Simulation summary

[DFT (r2SCAN)] orthorhombic Co2MoTa3 [#42] (remark: metallic, and in good metals electrons carry most of the heat): Wiedemann–Franz electronic thermal conductivity at 300 K = 12 W/mK, B/G = 2.63, compressional wave velocity = 5.15 km s⁻¹, transverse acoustic velocity = 2.59 km s⁻¹, Debye sound velocity vD = 2.90 km s⁻¹, Debye temperature θD = 351 K, lower limit of lattice thermal conductivity = 0.95 W/mK
[DFT (r2SCAN)] tetragonal Pt2IrNb3 [#123] (remark: metallic, and in good metals electrons carry most of the heat): Wiedemann–Franz electronic thermal conductivity at 300 K = 45 W/mK, B/G = 2.15, compressional wave velocity = 5.29 km s⁻¹, transverse acoustic velocity = 2.83 km s⁻¹, Debye sound velocity vD = 3.16 km s⁻¹, Debye temperature θD = 373 K, lower limit of lattice thermal conductivity = 0.96 W/mK
[DFT (r2SCAN)] tetragonal Pt2CoCr [#123] (remark: metallic, and in good metals electrons carry most of the heat): electronic thermal conductivity at 300 K from the Wiedemann–Franz law (PBEsol) = 110 W/mK, B/G = 1.77, compressional wave velocity = 4.82 km s⁻¹, transverse acoustic velocity = 2.73 km s⁻¹, Debye sound velocity vD = 3.04 km s⁻¹, Debye temperature θD = 376 K, lower limit of lattice thermal conductivity = 0.99 W/mK
[DFT (r2SCAN)] trigonal Ga2Zr4CN [#164] (remark: metallic, and in good metals electrons carry most of the heat): Wiedemann–Franz electronic thermal conductivity at 300 K = 22 W/mK, B/G = 1.50, compressional wave velocity = 6.41 km s⁻¹, transverse acoustic velocity = 3.81 km s⁻¹, Debye sound velocity vD = 4.21 km s⁻¹, Debye temperature θD = 492 K, lower limit of lattice thermal conductivity = 1.2 W/mK
[DFT (r2SCAN)] monoclinic Mo7W5 [#10] (remark: metallic, and in good metals electrons carry most of the heat): Wiedemann–Franz electronic thermal conductivity at 300 K = 130 W/mK, B/G = 2.06, compressional wave velocity = 5.87 km s⁻¹, transverse acoustic velocity = 3.19 km s⁻¹, Debye sound velocity vD = 3.56 km s⁻¹, Debye temperature θD = 422 K, lower limit of lattice thermal conductivity = 1.1 W/mK
[DFT (r2SCAN)] BaLaZn2Si2 [P-3m1] (remark: metallic, and in good metals electrons carry most of the heat): Wiedemann–Franz electronic thermal conductivity at 300 K = 8.2 W/mK, B/G = 1.37, compressional wave velocity = 4.86 km s⁻¹, transverse acoustic velocity = 2.95 km s⁻¹, Debye sound velocity vD = 3.26 km s⁻¹, Debye temperature θD = 334 K, lower limit of lattice thermal conductivity = 0.71 W/mK
[DFT (r2SCAN)] tetragonal MoTaC [#129] (remark: metallic, and in good metals electrons carry most of the heat): Wiedemann–Franz electronic thermal conductivity at 300 K = 22 W/mK, B/G = 1.80, compressional wave velocity = 6.38 km s⁻¹, transverse acoustic velocity = 3.60 km s⁻¹, Debye sound velocity vD = 4.01 km s⁻¹, Debye temperature θD = 510 K, lower limit of lattice thermal conductivity = 1.4 W/mK
[DFT (r2SCAN)] hexagonal Al3Pt2La [#191] (remark: metallic, and in good metals electrons carry most of the heat): Wiedemann–Franz electronic thermal conductivity at 300 K = 30 W/mK, B/G = 2.20, compressional wave velocity = 4.79 km s⁻¹, transverse acoustic velocity = 2.55 km s⁻¹, Debye sound velocity vD = 2.85 km s⁻¹, Debye temperature θD = 320 K, lower limit of lattice thermal conductivity = 0.78 W/mK
[DFT (r2SCAN)] tetragonal W2LaSi2C [#123] (remark: metallic, and in good metals electrons carry most of the heat): Wiedemann–Franz electronic thermal conductivity at 300 K = 19 W/mK, B/G = 1.53, compressional wave velocity = 6.00 km s⁻¹, transverse acoustic velocity = 3.54 km s⁻¹, Debye sound velocity vD = 3.92 km s⁻¹, Debye temperature θD = 460 K, lower limit of lattice thermal conductivity = 1.1 W/mK
[DFT (r2SCAN)] trigonal Ga2Zn2YSr [#164] (remark: metallic, and in good metals electrons carry most of the heat): Wiedemann–Franz electronic thermal conductivity at 300 K = 23 W/mK, B/G = 1.36, compressional wave velocity = 4.52 km s⁻¹, transverse acoustic velocity = 2.75 km s⁻¹, Debye sound velocity vD = 3.04 km s⁻¹, Debye temperature θD = 322 K, lower limit of lattice thermal conductivity = 0.70 W/mK
[DFT (r2SCAN)] orthorhombic GaHf4N2 [#63] (remark: metallic, and in good metals electrons carry most of the heat): Wiedemann–Franz electronic thermal conductivity at 300 K = 19 W/mK, B/G = 1.85, compressional wave velocity = 5.08 km s⁻¹, transverse acoustic velocity = 2.85 km s⁻¹, Debye sound velocity vD = 3.17 km s⁻¹, Debye temperature θD = 383 K, lower limit of lattice thermal conductivity = 0.99 W/mK
[DFT (r2SCAN)] tetragonal NbTaY2Si2 [#115] (remark: metallic, and in good metals electrons carry most of the heat): electronic thermal conductivity at 300 K from the Wiedemann–Franz law (PBEsol) = 21 W/mK, B/G = 1.85, compressional wave velocity = 5.28 km s⁻¹, transverse acoustic velocity = 2.96 km s⁻¹, Debye sound velocity vD = 3.29 km s⁻¹, Debye temperature θD = 357 K, lower limit of lattice thermal conductivity = 0.82 W/mK